- YFe4Ni8 [I4/mmm]: r2SCAN magnetization M 1.22 μB/atom